Computed values

With HSE06-D3(BJ)//r²SCAN+rVV10, we obtain for the reaction Br* + H* → HBr(g) (recombinative desorption) at two neighbouring rebonded atoms at a step's foot (Si-Br and Si-H) on otherwise clean Si(001)-(2×1) with rebonded SB step edges (surface supercell of 4.73 nm²) (remark: r2SCAN+rVV10 missed its lab check on barriers; a structure isn't fully relaxed; no saddle was found; other bonds change too; the steps were kept buckled, though a level form with spins is lower in some methods) an energy barrier of 3.20 eV.

With HSE06-D3(BJ)//r²SCAN+rVV10, we obtain for the reaction P (adatom) + As (top layer) → P (top layer) + As (adatom) (an adatom's exchange into the top layer) on clean InAs(110) surface (surface supercell of 1.57 nm²) (remark: not checked against measurements; a lower path may exist) an energy barrier of 0.51 eV, an activation energy of the reverse reaction of 0.48 eV and a maximum uphill energy along the reaction pathway, from any state to any later one of 0.51 eV.

With HSE06-D3(BJ)//r²SCAN+rVV10, we obtain for the etch step (*O)SiF3 + H2S(g) → *OH + SiF3(SH)(g) (H2S breaking the last Si-O back bond; once the site has reacted with 2 HF) on hydroxylated α-cristobalite SiO2(101) (4.9 OH/nm², single silanols) (in-plane cell area of 1.63 nm²) (remark: r2SCAN+rVV10 missed its lab check on barriers) a barrier height ΔE‡ above the adsorbed pre-reaction complex of 1.90 eV, an ETS (relative to separated reactants) of 1.41 eV and a reverse activation barrier with respect to the adsorbed final state of 1.20 eV.

With RPBE//r²SCAN+rVV10, we obtain for the ligand transfer F* + SiCl4 → Cl* + SiFCl3, which hands Cl to a top Ga atom (originally bonded to 3 F and 2 O) on fluorinated β-Ga2O3 (010) surface with an F coverage of 11.6 nm⁻² (cell area 1.37 nm²) (remark: r2SCAN+rVV10 missed its lab check on barriers; the surface is metastable, as it has a lower form) a barrier height measured from the adsorbed state of 0.40 eV, an ETS relative to the separated reactants of 1.08 eV and a reverse barrier height referenced to the adsorbed products of 0.57 eV.

Calculations on the reaction O-H* + O-Hf(NEtMe)3* → (O)2Hf(NEtMe)2* + HNEtMe (later ligand exchange; following O-H* + Hf(NEtMe)4 → O-Hf(NEtMe)3* + HNEtMe; the grafted Hf is bonded to two O of the surface) on amorphous InGaZnO4 with 6.9 OH/nm² (surface supercell of 1.16 nm²) with rev-vdW-DF2//r²SCAN+rVV10 (remark: r2SCAN+rVV10 missed its lab check on barriers; a higher saddle may lie on the way; may be largely strain; one patch of a glass that a learned potential made) yield an activation energy from the start of the reaction path of 0.36 eV and an Eb,rev referenced to the adsorbed products of 0.30 eV.

Calculations on the reaction NH2* + H* → NH3(g) (recombinative desorption) at two neighbouring top atoms (B-NH2 and Ga-H) on otherwise H-covered GaN(0001) (H on three top atoms in four, 1.05 nm² cell) with rev-vdW-DF2//r²SCAN+rVV10 (remark: r2SCAN+rVV10 missed its lab check on barriers; the reference surface relaxed to a lower form) yield an energy barrier of 1.21 eV, an Eb,rev referenced to the adsorbed products of 0.51 eV and a max(Ej − Ei) over all states i and later states j of the reaction path, including the desorbed state of 1.86 eV.

With r²SCAN+rVV10, we obtain for the reaction Ge-H* + SiCl4 → Ge-SiCl3* + HCl (ligand exchange on a hydrogen-ended surface) on germanium (100)-(2×1) surface, dimer dangling bonds each saturated by one H (surface supercell of 1.28 nm²) (remark: not checked against measurements) a ΔE‡ (from the adsorbed state) of 1.80 eV, a TS energy vs. separated reactants of 1.47 eV, an Eb,rev referenced to the adsorbed products of 1.36 eV and a max(Ej − Ei) over all states i and later states j of the reaction path, including the desorbed state of 1.80 eV.

With ωB97M-V//r²SCAN+rVV10, we obtain for the reaction Ru(tmm)(CO)3 → Ru(tmm)(CO)2* + CO (Ru(tmm)(CO)3 = tricarbonyl(trimethylenemethane)ruthenium) on amorphous Ta2O5 with 4.7 OH/nm² (supercell area of 1.27 nm²) (remark: r2SCAN+rVV10 missed its lab check on barriers; one patch of a glass that a learned potential made; the slab has a lower form) a barrier height measured from the adsorbed state of 1.68 eV and an apparent activation energy relative to the separated reactants of 0.64 eV.

With ωB97M-V//r²SCAN+rVV10, we obtain for the ligand transfer F* + SiCl2(CH3)2 → Cl* + SiFCl(CH3)2, which hands Cl to a top Al atom (originally bonded to 4 F and 2 O) on amorphous AlOF (cell area 1.39 nm²) (remark: r2SCAN+rVV10 missed its lab check on barriers; a higher saddle may lie on the way; one site of one small amorphous model; the barrier may be largely the molecule's release from another site; the starting site has a lower form) a barrier height measured from the adsorbed state of 1.19 eV, an ETS relative to the separated reactants of 0.37 eV, a reverse barrier height referenced to the adsorbed products of 1.68 eV and a largest cumulative energy rise from any state to a later one on the reaction and desorption pathway of 1.19 eV.

With r²SCAN+rVV10, we obtain for the reaction N-H* + Hf(NEtMe)4 → N-Hf(NEtMe)3* + HNEtMe (Hf(NEtMe)4 = tetrakis(ethylmethylamido)hafnium) at a full inhibitor layer of acetic acid (bound by AcOH + NH2* → C2H3O2* + NH3; 4.3 per nm²) on a-Si3N4 slab terminated by NH2 (4.3 nm⁻²) and NH (4.3 nm⁻²) (supercell area of 1.16 nm²) (remark: not checked against measurements; crowded by its periodic images; its edge-sharing tetrahedra may be unusually reactive; one patch of a glass that a learned potential made; the slab has a lower form) a barrier height measured from the adsorbed state of 1.84 eV.

With r²SCAN+rVV10, we obtain for the reaction Ru(EtCp)2 → Ru(EtCp)* + EtCp* (Ru(EtCp)2 = bis(ethylcyclopentadienyl)ruthenium) on pristine amorphous Al2O3 (supercell area of 1.11 nm²) (remark: this method missed its lab check on barriers; includes a rearrangement of the surface; one patch of a glass that a learned potential made; the saddle covers only part of the step) a barrier height measured from the adsorbed state of 2.25 eV.

Calculations on the etch step (*Ge)(*GeCl)(*Si)SiCl → the surface without it + SiCl2(g) (SiCl2 leaving, with its neighbour's Cl) on Si0.5Ge0.5(100)(2×1) with one Cl per dimer atom (cell area 1.22 nm²) with r²SCAN+rVV10 (remark: this method missed its lab check on barriers; a lower path may exist; for the first to leave a perfect terrace; one random arrangement of the alloy; the products lie above the transition state; the saddle covers only part of the step) yield a reaction barrier of 3.27 eV.

With rev-vdW-DF2//r²SCAN+rVV10, we obtain for the reaction SiMe3(OMe) → C4H11OSi* + H* (by C-H scission; SiMe3(OMe) = methoxytrimethylsilane) on bare Cu(111) (0.88 nm² cell) (remark: r2SCAN+rVV10 missed its lab check on barriers) a barrier height measured from the adsorbed state of 1.31 eV and an apparent activation energy relative to the separated reactants of 0.85 eV.

With rev-vdW-DF2//r²SCAN+rVV10, we obtain for the ligand transfer F* + AlCl(CH3)2 → Cl* + AlF(CH3)2, which hands Cl to a top Zn atom (originally bonded to 4 F and 1 O; already with 1 Cl in place of as many F) on fluorinated wurtzite ZnO(10-10) with 11.9 F/nm² (cell area 1.34 nm²) (remark: r2SCAN+rVV10 missed its lab check on barriers; a higher saddle may lie on the way; a lower path may exist; the surface is metastable, as it has a lower form) a barrier height measured from the adsorbed state of 0.14 eV, an ETS relative to the separated reactants of -1.52 eV, a reverse barrier height referenced to the adsorbed products of 0.50 eV and a largest cumulative energy rise from any state to a later one on the reaction and desorption pathway of 1.36 eV.

Calculations on the reaction O-H* + BCl3 → O-BCl2* + HCl on amorphous HfO2 with 6.7 OH per nm² (1.19 nm² cell) with optB88-vdW//r²SCAN+rVV10 (remark: r2SCAN+rVV10 missed its lab check on barriers; includes a surface proton's move; one patch of a glass that a learned potential made; the products lie above the transition state; the saddle covers only an earlier part of the step) yield a barrier height measured from the adsorbed state of 0.33 eV.

With optB88-vdW//r²SCAN+rVV10, we obtain for the reaction N-H* + Ru(EtCp)2 → N-Ru(EtCp)* + EtCpH (Ru(EtCp)2 = bis(ethylcyclopentadienyl)ruthenium) on a-Si2N2O with NH2, OH and NH surface densities of 1.7, 3.4 and 3.4 nm⁻² (supercell area of 1.18 nm²) (remark: r2SCAN+rVV10 missed its lab check on barriers; its edge-sharing tetrahedra may be unusually reactive; one patch of a glass that a learned potential made; the slab has a lower form) a barrier height measured from the adsorbed state of 2.11 eV and an apparent activation energy relative to the separated reactants of 0.97 eV.

Calculations on the reaction Mg(C5H5)2(g) + H* → MgC5H5* + C5H6(g) (exchange with a surface group; the molecule's C atom bonds to the surface group's H atom, and the rest of the molecule stays on the surface) at a surface P atom on H:InP(001)-2×2 (one hydrogen atom per dimer, 1.39 nm² surface cell) with rev-vdW-DF2//r²SCAN+rVV10 (remark: not checked against measurements) yield a ΔE‡ (from the adsorbed state) of 0.65 eV, a TS energy vs. separated reactants of -0.14 eV, an Eb,rev referenced to the adsorbed products of 0.18 eV and a max(Ej − Ei) over all states i and later states j of the reaction path, including the desorbed state of 0.88 eV.

With optB88-vdW//r²SCAN+rVV10, we obtain for the reaction Mo(NtBu)2(NMe2)2 → Mo(NtBu)2(NMe2)* + NMe2* (Mo(NtBu)2(NMe2)2 = bis(tert-butylimido)bis(dimethylamido)molybdenum) on amorphous TiO2 with 4.1 OH/nm² (supercell area of 1.46 nm²) (remark: r2SCAN+rVV10 missed its lab check on barriers; a higher saddle may lie on the way; a lower path may exist; one patch of a glass that a learned potential made; the saddle covers only part of the step; the saddle may be that of another motion) a barrier height measured from the adsorbed state of 0.30 eV and an apparent activation energy relative to the separated reactants of -1.53 eV.

With rev-vdW-DF2//r²SCAN+rVV10, we obtain for the reaction 2 As (top layer) → As2(g) + a dimer vacancy (desorption of a group V dimer) at the two atoms of one dimer (bare As and bare As) on clean Si(001)-2×1, strained by +3.0% in its plane, with its top layer of As (surface supercell of 2.51 nm²) (remark: not checked against measurements; for the first to leave a perfect terrace; no saddle was found) an energy barrier of 6.02 eV.

With r²SCAN+rVV10, we obtain for the reaction [C5H7O2]* + MoCl5 → Cl* + [C5H7O2]MoCl4* at a full inhibitor layer of acetylacetone (enol) (bound by Hacac → C5H7O2* + ½ H2; 3.4 per nm²) on bare TiN(100) surface (supercell area of 1.78 nm²) (remark: not checked against measurements; from a constrained structure, not a true saddle; the adsorbed precursor is ionized, so this holds only at about one per cell) a barrier height measured from the adsorbed state of 2.26 eV.